DFT results

Within HSE06 on r²SCAN geometries, an H atom (neighbours Zn at 1.92 Å (which has 5 O), In at 1.97 Å (4 O); nearest O at 2.37 and 2.57 Å) with the most spin in its sphere at interstitial H (charge 0; as H on metal; nearest metals Zn at 1.9 Å, In at 2.0 Å, Ga at 2.6 Å, In at 2.9 Å and Zn at 3.0 Å) in amorphous indium gallium zinc oxide with an atomic ratio of In:Ga:Zn = 3:1:2 (remark: a learned potential made the glass; the structure isn't a minimum in HSE06; this form is never the stable one in HSE06) is found to have a local s spin magnetization inside the PAW sphere of 0.219 electrons. Within DD-PBE0 on HSE06 geometries, Mn on Si's site in diamond cubic Si (space group Fd-3m) (charge -2, spin 5/2, about Td symmetry, nucleus: Si with 4 Si at 2.35 to 2.36 Å, 7.71 Å from the atom with the most spin, mean of 12 alike) is found to have a ∫(ρ↑ − ρ↓) dV over the atom's Voronoi cell of 0.004 electrons. One Kr atom in BPSG dielectric containing three boron and two phosphorus atoms per 14 silicon atoms (represented by Si28B6P4O75) (at one cell's lowest site, centred 3.09 Å from the nearest atom of the undisturbed glass, closest contact Kr to O 3.23 Å) was studied in rev-vdW-DF2 on r²SCAN+rVV10 geometries (remark: not checked against measurements; the glass is a bond-switching model), where its E(host + dissolved gas) − E(host) − E(free gas) equals -0.18 eV. the Li + Na system (two neutral atoms in free space) (lowest electronic state found, the interaction energy over the bare nuclei's repulsion) was studied in scalar-relativistic r²SCAN (remark: not checked against measurements), where its screening function Φ(R = 1.2 Å) equals 0.0146, its screening function Φ(R = 1.3 Å) equals 0.0116, its screening function Φ(R = 1.4 Å) equals 0.00937, its screening function Φ(R = 1.5 Å) equals 0.00761, its screening function Φ(R = 1.6 Å) equals 0.00612 and its screening function Φ(R = 1.8 Å) equals 0.00356. Within rev-vdW-DF2 on r²SCAN+rVV10 geometries, one Ir atom on free-standing monolayer 1T-PtS2 with one S vacancy in the upper face (remark: the same calculation in r2SCAN+rVV10 missed its lab check) is found to have an E_sheet + E_free atom − E_sheet+atom at the most stable site of 5.37 eV, an energy of the transition state for crossing the sheet, with the free atom as zero of -3.32 eV, a most favorable site energy, adatom on the perfect sheet as reference of -1.46 eV and a transition-state energy for passing through the sheet, relative to an adatom on the pristine sheet of 0.59 eV. Within PBEsol, interstitial Cl diffusion in anatase titanium dioxide (path: the lowest for long-range travel within one plane, charge -1) (remark: a rival form or path lies close; not checked against measurements) is found to have a lowest principal component of the activation elastic dipole tensor, transition state minus the orientation average of the ground state (positive if the crystal expands) of -9.9 eV, a ΔP_2 (ΔP_1 ≤ ΔP_2 ≤ ΔP_3), principal values of the saddle-point elastic dipole minus the orientation-averaged ground-state dipole, positive = expansive of -3.7 eV and a largest principal value of the saddle-point elastic dipole tensor relative to the orientationally averaged ground-state dipole tensor (positive for lattice expansion) of 2.4 eV. Within RPBE, an ordered alloy with Ga on 1 of 4 In sites in InP (space group F-43m) (neutral In3GaP4 cell of symmetry P-43m, in shear on (111) along [11-2], other stresses relaxed) is found to have a shear stress (true) at 21% applied shear strain of 3.93 GPa, a shear stress (true) at 24.5% applied shear strain of 4.24 GPa, a shear stress (true) at 28% applied shear strain of 4.50 GPa, a shear stress (true) at 31.5% applied shear strain of 4.68 GPa, a shear stress (true) at 35% applied shear strain of 4.79 GPa and a shear stress (true) at 38.5% applied shear strain of 4.78 GPa. Within r²SCAN+rVV10, the ligand transfer F* + TiCl4 → Cl* + TiFCl3, which hands Cl to a top Hf atom (originally bonded to 5 F and 3 O) on fluorinated (-111) facet of m-HfO2 carrying 18.3 F per square nanometre (1.31 nm² cell) (remark: the saddle may be that of another motion; the starting site has a lower form; the surface is metastable, as it has a lower form) is found to have a change in zero-point energy from the adsorbed state to the transition state of -0.01 eV and a zero-point energy correction to the transition-state energy, relative to the separated reactants of 0.02 eV. A Nb substitutional on Al in α-aluminum oxide (charge -1, 3 unpaired electrons) was studied in PBEsol, where its minimum principal value of the onsite force-constant tensor Φ_ii of the niobium atom equals 24.2 eV/Å², its Nb self-force constant in the principal direction of intermediate stiffness equals 29.7 eV/Å² and its largest eigenvalue of the on-site force-constant matrix of Nb equals 29.7 eV/Å². An O atom (bonded to 2 In and 1 Ga at 1.84 to 2.15 Å) in amorphous indium gallium oxide with an atomic In:Ga ratio of 2:1 (defect-free, quenched sample 1) was studied in r2SCAN (remark: such values missed their lab check; a learned potential made the glass), where its ¹⁷O NMR quadrupolar coupling parameter C_Q equals 3.49 MHz and its electric field gradient asymmetry parameter equals 0.59. Within r²SCAN+rVV10, one rhenium atom on an unsupported 1H-phase WS2 monolayer with one sulfur vacancy on the upper side (remark: this method missed its lab check; a second code binds it more weakly) is found to have an E_sheet + E_free atom − E_sheet+atom at the most stable site of 4.67 eV and an energy of the transition state for crossing the sheet, with the free atom as zero of -0.35 eV. a hexagonal MoSi2(10-11) slab with a layer of O adatoms on its Si-terminated surface (1.07 nm² cell) was studied in r²SCAN+rVV10//rev-vdW-DF2 (remark: not checked against measurements; the surface itself rearranges; at best metastable in rev-vdW-DF2; lies above a mixture of thinner and denser layers in rev-vdW-DF2; may be far too high, as forms that rebuild the surface were set aside), where its average formation energy per adsorbed species at 16.9 per square nanometre, relative to O2 in the gas phase equals -3.72 eV. Within harmonic transition-state theory on rev-vdW-DF2, the reaction (EtCp)* → cyclo[C(CHCH3)CHCHCHCH]* + H* on Ru/Si-terminated CsCl-type RuSi(110) (remark: this method missed its lab check on barriers) is found to have a log10 of the forward rate constant in s⁻¹ at 200 °C of 8.9, a log10 of the forward rate constant in s⁻¹ at 300 °C of 9.7, a log10 of the forward rate constant in s⁻¹ at 400 °C of 10.3 and a log₁₀(k_−1/s⁻¹), reverse step, per site with θ = 1 for each reacting adsorbate, T = 300 °C of 10.2. Within HSE06-D3(BJ)//r²SCAN+rVV10, the etch step *Ga + *OH + HF(g) + H2O(g) → *Ga-F + H2O(g) + H2O(g) (HF turning OH into H2O, with H2O as the proton's relay, with its F going to Ga) on amorphous InGaZnO4 surface with an OH density of 6.9 nm⁻² (1.16 nm² cell) (remark: not checked against measurements; one patch of a glass that a learned potential made; the surface is metastable, as it has a lower form) is found to have a joint adsorption energy of both molecules prior to reaction, with negative values for bound states of -1.70 eV, an E_rxn, isolated reactants to isolated products of -0.34 eV, an overall reaction energy at the most favorable site found, separated reactants to separated products of -0.36 eV, an E(adsorbed products) − E(separated reactants) of -1.55 eV and a combined desorption energy of the two gas-phase products of 1.21 eV. Within ωB97M-V//ωB97X-D3(BJ), gaseous HBr (name: hydrogen bromide) (remark: not checked against measurements; spin-contaminated; the ion is at best metastable) is found to have an E(neutral) − E(anion) at the optimised anion geometry (weakly bound fragments) of 2.42 eV. The reaction Hf(NMe2)4 → Hf(NMe2)3* + NMe2* (Hf(NMe2)4 = tetrakis(dimethylamido)hafnium) at a full inhibitor layer of trimethoxy(propyl)silane (bound by Si(nPr)(OMe)3 → SiC5H13O2* + CH3O*; 1.3 per nm²) on bare (001) face of TiSi2 in the C54 structure (Strukturbericht notation) (1.57 nm² cell, gas at 10 Pa) was studied in transition-state theory on optB88-vdW//r²SCAN+rVV10 (remark: not checked against measurements; from a constrained structure, not a true saddle; the slab has a lower form; with estimated vibrations), where its log10(k/s⁻¹) from the adsorbed state at 250 °C equals -11.2.